Simulation summary

| Formula | Space group | Theory | Remark | Highest zone-center phonon frequency [cm-1] |
|---|---|---|---|---|
| ZrMoSe3Te | P3m1 | r²SCAN+rVV10 | without LO-TO splitting | 327 |